First-principles data

Q: What does r2SCAN give for the V$_{W}$ defect in 2H-tungsten(IV) selenide (net spin 2 μB at charge -2 and 1 μB at charge -3) (remark: the spin is unsure; one charge would lose its carrier to a band; an unsure charge correction)?
A: The mass-weighted lattice relaxation ΔQ between the -2 and -3 charge states is 1.99 amu^½ Å and the maximum atomic displacement between charge states -2 and -3 is 0.07 Å.

Q: What does r2SCAN+rVV10 give for the band of the antisymmetric deformation of CH3 bonded to Si (mixed with the antisymmetric deformation of CH3 bonded to N; umbrella of CH3 bonded to N; 7 modes per cell) at the reacting site after the step SiMe3(NMe2) → SiMe3* + NMe2* on Ru(0001) with 0.25 ML of O in hcp hollows, (2×2) (1.0 nm² cell) (remark: such values missed their lab check in r2SCAN+rVV10; the product may have lower forms)?
A: The harmonic freq. (intensity-weighted avg.) is 1441 1/cm and the harmonic freq. (deuterated, H → D) is 1039 1/cm.

Task: estimate the LAK on r2SCAN geometries result for a Zn atom (neighbours O at 1.83, 1.84 and 1.93 Å; nearest metal Zn at 3.13 Å; 2.41 Å from the defect) at an O vacancy (charge +2; the missing O was bonded to 1 In and 3 Zn; nearest metals Zn at 1.9 Å, Zn at 2.3 Å, Zn at 2.4 Å, In at 2.5 Å and In at 3.3 Å) in amorphous indium-zinc oxide (2:1 In:Zn) (remark: such values missed their lab check; a learned potential made the glass).
Answer: ⁶⁷Zn quadrupole coupling constant (C_Q) 60.8 MHz and EFG asymmetry parameter η 0.36

Q: What does HSE06 give for the Cd$_{Si}$ defect in β-trisilicon tetranitride (space group P6$_3$/m, #176) (charge -1, spin 1/2, about Cs symmetry, nucleus: Si with 4 N at 1.72 to 1.73 Å, 1.73 Å from the atom with the most spin, the higher in isotropic coupling's size of 2 such)?
A: The net spin within the atom's Voronoi cell is 0.001 electrons, the site-projected net spin of s character (PAW sphere) is -0.003 electrons, the site-projected net spin of p character (PAW sphere) is -0.008 electrons and the d-orbital spin population in the atom's PAW sphere is 0.006 electrons.

Q: What does TASK give for an N vacancy with added 2 H near the interface of SiO2 on the polar faces of GaN (1.3 Å into the GaN from interface 1, the Ga face, (0001), of GaN against SiO2) (remark: one site in one model; the defect moves or rebonds away from this site; includes a wider rearrangement of the stack; its depth differs with its charge; the same calculation in HSE06 missed its lab check)?
A: The E(+1/-1) − E$_V$, with E$_V$ of GaN is 2.56 eV.

Task: estimate the r2SCAN result for Hf diffusion via vacancies in moly disilicide (space group I4/mmm, #139) (on Mo's site, paired with a vacancy of Mo, rich limits set by the pure elements or spontaneous vacancies, ignoring other compounds) (remark: this method missed its lab check; may not be converged with the cell's size; an upper bound; diffusion in real samples may be far faster).
Answer: diffusion activation energy at the equilibrium vacancy concentration under Mo-rich conditions 10.07 eV and diffusion activation energy at the equilibrium vacancy concentration under Si-rich conditions 8.66 eV

Task: estimate the r2SCAN+rVV10 result for the O$_{As}$ defect in ordered AlSb$_{0.5}$As$_{0.5}$ (space group P$\bar{4}$m2, #115) (an ordered alloy).
Answer: Q$_{Bader}$(O), q = +1 -1.79 e and Q$_{Bader}$(O), q = -1 -1.82 e

Task: estimate the TASK result for Zn_Si defect near the interface between amorphous SiO$_2$ and the amorphous InGaZnO$_4$ beneath it (2.1 Å into the amorphous SiO2 from interface 2, at a site bonded to 4 O) (remark: one site in one model; one charge is only metastable; includes a wider rearrangement of the stack; involves a charge at which the stack's own anions bond to each other; not converged with the cell's size; the same calculation in HSE06 missed its lab check).
Answer: thermodynamic charge-state transition energy (+1/0) measured from the valence band top of amorphous InGaZnO$_4$ -1.34 eV